Simulation summary

r2SCAN+D3(BJ) predicts that Au$_2$GaY$_3$ (P4/mmm) has an average DOS within approximately ±0.2 eV of the Fermi level of 0.514 states/eV per atom.
DFT-LDA predicts that Cd2OTe (P3m1) (at 1 GPa) has an average DOS within approximately ±0.2 eV of the Fermi level of 0.264 states/eV per atom and an average v$_F$ of 3.817 10⁵ m/s.
mBEEF predicts that AlCu$_4$Zn$_2$ (I4/mmm) has an average DOS within approximately ±0.2 eV of the Fermi level of 0.262 states/eV per atom.
PBEsol+SOC gives RhIr7 (Fm-3m) an average DOS within approximately ±0.2 eV of the Fermi level of 0.976 states/eV per atom.
rVV10 gives Ir$_4$MgY (F$\bar{4}$3m) an average DOS within approximately ±0.2 eV of the Fermi level of 0.961 states/eV per atom.
SG4 gives BMo$_2$Sn (P6$_3$/mmc) an average DOS within approximately ±0.2 eV of the Fermi level of 0.664 states/eV per atom.
HSE predicts that AlAu$_2$Mg (P4/mmm) has an average DOS within approximately ±0.2 eV of the Fermi level of 0.225 states/eV per atom and an average v$_F$ of 13.38 10⁵ m/s.
TM predicts that BaN$_3$Ti$_2$ (Immm) (with the lattice vectors of CaTi$_2$N$_3$) has an average DOS within approximately ±0.2 eV of the Fermi level of 0.280 states/eV per atom.
HSEsol gives GeLa$_2$Rh$_3$ (R$\bar{3}$m) ((0001) in-plane biaxial strain of -4.5%) an average DOS within approximately ±0.2 eV of the Fermi level of 0.425 states/eV per atom, a strain-induced change in total energy of 54.64 meV atom⁻¹ and a mean in-plane stress σ$_∥$ (positive = tensile) of -11.75 GPa.
PBEsol+SOC predicts that GaLa$_2$Pt (P4/mmm) (remark: doubtful) has an average DOS within approximately ±0.2 eV of the Fermi level of 0.620 states/eV per atom.
HSEsol+SOC predicts that LaNPZn (R3m) has an average DOS within approximately ±0.2 eV of the Fermi level of 0.629 states/eV per atom and an average v$_F$ of 3.300 10⁵ m/s.
SOGGA gives AuBa$_2$Cu$_2$ (R$\bar{3}$m) (remark: doubtful) an average DOS within approximately ±0.2 eV of the Fermi level of 0.760 states/eV per atom.
rMS-RPBEl predicts that Ti2Ni (I4/mmm) (+2.4% biaxial strain in the (001) plane, other dimensions held) has an average DOS within approximately ±0.2 eV of the Fermi level of 0.778 states/eV per atom, an average v$_F$ of 3.475 10⁵ m/s, a strain-induced change in total energy of 14.04 meV atom⁻¹ and a mean in-plane stress σ$_∥$ (positive = tensile) of 6.998 GPa.
r²SCAN predicts that HgPtTi (P4/nmm) has an average DOS within approximately ±0.2 eV of the Fermi level of 0.776 states/eV per atom.
HSEsol predicts that YPdZn2Al (Imm2) has an average DOS within approximately ±0.2 eV of the Fermi level of 0.434 states/eV per atom, a G$_{VRH}$ of 29.05 GPa, a VRH Young's modulus of 79.06 GPa, an isotropic Poisson ratio (VRH) of 0.361, a longitudinal sound speed in the polycrystalline material of 4.518 km s⁻¹ and a polycrystalline shear wave velocity of 2.108 km s⁻¹.
r2SCAN-L predicts that VPt (P4/mmm) (-1% biaxial strain in the (001) plane) has an average DOS within approximately ±0.2 eV of the Fermi level of 0.698 states/eV per atom, an average v$_F$ of 4.566 10⁵ m/s, a strain-induced change in total energy of 4.823 meV atom⁻¹ and a mean in-plane stress σ$_∥$ (positive = tensile) of -5.231 GPa.
PBEsol+SOC gives AgHf$_2$Ni (Fm$\bar{3}$m) an average DOS within approximately ±0.2 eV of the Fermi level of 1.143 states/eV per atom.
GGA-PBEsol gives Mg4RhAg (P4/mmm) an average DOS within approximately ±0.2 eV of the Fermi level of 0.284 states/eV per atom, a G$_{VRH}$ of 36.84 GPa, a VRH Young's modulus of 93.08 GPa, a C$_{11}$ of 105.3 GPa, a C$_{12}$ of 66.88 GPa and a C$_{13}$ of 50.61 GPa.
WC gives Zr2ZnGa3 (R-3m) an average DOS within approximately ±0.2 eV of the Fermi level of 0.517 states/eV per atom.
PBEsol+SOC predicts that CsCl-type RhIn (Pm-3m) has an average DOS within approximately ±0.2 eV of the Fermi level of 0.628 states/eV per atom.
r2SCAN+D3(BJ)-ATM gives CN$_3$NbW$_3$ (P3m1) an average DOS within approximately ±0.2 eV of the Fermi level of 0.369 states/eV per atom.
r²SCAN gives AlAuS$_2$ (I4/mcm) (with the lattice vectors of InAlS$_2$) an average DOS within approximately ±0.2 eV of the Fermi level of 0.164 states/eV per atom.
revTPSS gives AlLaZn (P4/nmm) an average DOS within approximately ±0.2 eV of the Fermi level of 0.872 states/eV per atom.
GGA-PBEsol predicts that Ge$_2$HgNiY (I$\bar{4}$m2) (with the lattice vectors of YNiHgSi$_2$) has an average DOS within approximately ±0.2 eV of the Fermi level of 0.236 states/eV per atom.
rVV10 gives AlScSi (I4/mmm) (with the lattice vectors of ScAlGe) an average DOS within approximately ±0.2 eV of the Fermi level of 0.451 states/eV per atom.
HSE predicts that PtRu (P4/mmm) has an average DOS within approximately ±0.2 eV of the Fermi level of 1.037 states/eV per atom and an average v$_F$ of 6.038 10⁵ m/s.
DFT-LDA predicts that Ag$_3$Pd$_4$ (I4/mmm) has an average DOS within approximately ±0.2 eV of the Fermi level of 0.859 states/eV per atom.
DFT-LDA gives NbPd$_2$ (Immm) ((100) in-plane biaxial strain of -3%) an average DOS within approximately ±0.2 eV of the Fermi level of 0.618 states/eV per atom and an average v$_F$ of 4.834 10⁵ m/s.
PBEsol+SOC gives Mn7Al2 (P-3m1) (remark: doubtful) an average DOS within approximately ±0.2 eV of the Fermi level of 1.021 states/eV per atom, a largest on-site spin moment of 2.226 μB and a highest atom-resolved orbital moment m$_L$ in absolute value of 0.026 μB.
SCAN gives ordered SrMg$_{0.5}$Zn$_{0.5}$ (P4/mmm) an average DOS within approximately ±0.2 eV of the Fermi level of 0.750 states/eV per atom and an average v$_F$ of 4.483 10⁵ m/s.
rMS-RPBEl gives YZrCu (P4/nmm) an average DOS within approximately ±0.2 eV of the Fermi level of 0.763 states/eV per atom.
DFT-LDA gives AsPd$_5$Zn (P4/mmm) (with the lattice vectors of Pd$_5$ZnP) an average DOS within approximately ±0.2 eV of the Fermi level of 0.386 states/eV per atom.